Simulation summary

According to HSE06, Zn2C in P-3m1 has a softest optical mode frequency at q = 0 (negative if unstable) of 168.3 cm⁻¹.

At the r2SCAN level, Ba2SH2 in P-3m1 (at 6 GPa) shows a V/N of 22.7 Å³ per atom.

According to r2SCAN+rVV10, Ta2Nb2C3 in R3m has a DOS within ~0.2 eV of EF of 0.273 states/eV per atom.

At the PET-OMAD-S (machine-learned potential) level, NbIrCuAl in F-43m shows a softest optical mode frequency at q = 0 (negative if unstable) of 82.04 cm⁻¹.

According to r2SCAN+D4, Be2CdZn2S5 in R3m (biaxially strained by +1% in the (11-20) plane) has a computed lowest direct band-gap energy E_dir of 2.519 eV.

According to WC, NbW2Mo3 in Amm2 has a DOS within ~0.2 eV of EF of 0.486 states/eV per atom.

According to r2SCAN, Ti6Cu2RuZn3 in Cmmm has a V/N of 14.8 Å³ per atom.

According to HSE06, SrRuCuSi2 in I-4m2 (remark: doubtful: it includes the strain energy of another functional's geometry) has a formation energy per atom of -0.44 eV atom⁻¹.

At the LDA level, NbPtAl2 in P4/mmm (+1.5% strain along [001], no Poisson relaxation) shows a DOS within ~0.2 eV of EF of 0.465 states/eV per atom and a ⟨vF⟩ of 4.251 10⁵ m/s.

According to PBEsol, Mg4ZnS4Te in Imm2 (remark: doubtful) has a hole eff. mass (directional harmonic avg.) of 0.574 mₑ.

According to HSE06, SrMgTiPt2 in I-4m2 has a softest optical mode frequency at q = 0 (negative if unstable) of 98.51 cm⁻¹.

According to PET-OMat-S (machine-learned potential), GeSi6C in R3m (+2.4% uniaxial strain parallel to [1-100]) has an energy difference ΔE with respect to the unstrained lattice of 4.471 meV/atom and a tension-positive uniaxial stress of 3.276 GPa.